Simulation summary

Calculations on orthorhombic Ca2Ti2S3O3 (space group #42) with GW (G₀W₀@r²SCAN) yield a computed minimum direct band gap of 1.837 eV.